First-principles data

| Formula | Symmetry | Functional | Remark | Heat of formation [eV/atom] |
|---|---|---|---|---|
| NbTa3AsSb3 | Cm, #8 | LDA | doubtful: it includes the strain energy of another functional's geometry | -0.2 |
| Al5PdY | P4/mmm, #123 | r²SCAN | - | -0.6 |